Mo at the Σ3 (112)[1-10] symmetric tilt grain boundary of bcc W, 1 solute atom per 0.74 nm²; DFT-r2SCAN (remark: only its sign was checked against measurements); change in Griffith work of interfacial separation per solute atom (Rice-Wang, negative if embrittling), solute at the energetically preferred site on either fracture surface: -0.30 eV; ΔW_sep (solute at its lowest-energy fracture-surface site): -0.07 J m-2
tungsten at the coincidence-lattice interface between Rh(111) and the N-terminated (000-1) face of wurtzite-structure AlN, 1 solute per 0.75 nm², 4:3 surface unit cell match, twist angle 30°, AlN strain -0.1% and -0.1%; RPBE (remark: the same calculation in r2SCAN missed its lab check; an idealized interface, with no sites tried inside the AlN; includes a transfer of charge that parted faces wouldn't have); Rice-Wang strengthening energy per solute atom (positive = strengthening, negative = embrittling), solute remaining on the AlN surface: -0.74 eV
Co substituting for Ir at the Σ3 (111)[1-10] symmetric tilt grain boundary in CsCl-type IrAl, one solute atom per 0.62 nm²; RPBE (remark: not checked against measurements; the fracture surfaces are metastable); change in Griffith work of interfacial separation per solute atom (Rice-Wang, negative if embrittling), solute at the energetically preferred site on either fracture surface: -0.28 eV
Rh at the bcc Mo Σ3(110) twist grain boundary, 1 solute atom per 0.84 nm²; DFT-r2SCAN (remark: only its sign was checked against measurements); change in Griffith work of interfacial separation per solute atom (Rice-Wang, negative if embrittling), solute at the energetically preferred site on either fracture surface: -0.43 eV; ΔW_sep (solute at its lowest-energy fracture-surface site): -0.08 J m-2
Ag segregating to the (21-31) twin boundary of hexagonal close-packed Ru, 1 solute atom per 0.93 nm²; RPBE (remark: only its sign in r2SCAN was checked against measurements); change in Griffith work of interfacial separation per solute atom (Rice-Wang, negative if embrittling), solute at the energetically preferred site on either fracture surface: -1.68 eV
substitutional Ni on W sites at the (112)[1-10] symmetric tilt grain boundary of C11b-WSi2, 1 solute atom per 0.82 nm²; RPBE (remark: not checked against measurements); change in Griffith work of interfacial separation per solute atom (Rice-Wang, negative if embrittling), solute at the energetically preferred site on either fracture surface: -1.53 eV
zirconium at the Σ13 (431)[-111] symmetric tilt boundary of face-centered cubic Cu, 1 solute atom per 0.98 nm²; DFT-PBEsol (remark: only its sign in r2SCAN was checked against measurements); change in Griffith work of interfacial separation per solute atom (Rice-Wang, negative if embrittling), solute kept at the site where cleavage finds it: 0.93 eV
Co substituted for Si at the (211) twin boundary of C11b-type MoSi2, 1 solute atom per 0.85 nm²; DFT-r2SCAN (remark: not checked against measurements); change in Griffith work of interfacial separation per solute atom (Rice-Wang, negative if embrittling), solute at the energetically preferred site on either fracture surface: 0.94 eV; ΔW_sep (solute at its lowest-energy fracture-surface site): 0.18 J m-2; free-surface segregation energy ΔE_seg^FS in MoSi2, relative to the solute on a substitutional bulk site, for the most stable site on either fracture surface (negative = segregation favored): -1.06 eV
interstitial C at the Al-terminated θ-CuAl2(001)/Ta-terminated WC-type TaN(0001) coincidence interface, 1 solute per 1.08 nm², 3:15 surface unit cell match, twist angle 15°, TaN strain 0.1% and -3.7%; DFT-r2SCAN (remark: this method missed its lab check; an idealized interface, with no sites tried inside the TaN; the fracture surfaces are metastable; may depend strongly on the coverage; the host has moments that may be an artifact; the conductor would break within itself first); Rice-Wang strengthening energy per solute atom (positive = strengthening, negative = embrittling), solute remaining on the TaN surface: -0.89 eV; W_sep(segregated) − W_sep(clean) per unit area, solute on the TaN fracture surface: -0.13 J m-2
P substituting for Cu at the coincidence interface of Al-terminated θ-CuAl2(001) with Ti(0001), one solute per 1.08 nm² of interface, lattice-matched at 3:15 surface cells with a 15° twist, mismatch strain of 0.1% and -3.6% taken up by Ti; DFT-PBEsol (remark: the same calculation in r2SCAN missed its lab check; an idealized interface, with no sites tried inside the Ti; the partner has distorted; the interface was relaxed in a higher electronic state; the conductor would break within itself first; the fracture surfaces are metastable); solute-induced change in the work of separation per solute atom in the Rice-Wang model, solute on the Ti side after fracture (negative = embrittling): -0.20 eV
Mo occupying Al sites at the coincidence-lattice interface of RuAl(110) against Ta-terminated TaN(0001) (WC structure), 1 solute per 1.51 nm², 6:10 surface unit cell match, twist angle 24.7°, TaN strain 1.6% and -0.5%; DFT-r2SCAN (remark: this method missed its lab check; an idealized interface, with no sites tried inside the TaN; its electronic state is unsure; the host has moments that may be an artifact; the conductor would break within itself first); Rice-Wang strengthening energy per solute atom (positive = strengthening, negative = embrittling), solute remaining on the RuAl surface: -0.22 eV; W_sep(segregated) − W_sep(clean) per unit area, solute on the RuAl fracture surface: -0.02 J m-2